Computed values

MnRuCo2Pt2Ni2 (space group P4/mmm), -2.4% biaxial strain in the (001) plane by r²SCAN -> D(E) averaged from about 0.4 eV below to about 0.4 eV above EF 0.742 states/eV per atom, spin polarization around the Fermi energy -13.65 %, max. atomic spin moment ms 3.666 μ_B, E_strain 12.43 meV per atom, mean in-plane stress (negative in compression) -6.781 GPa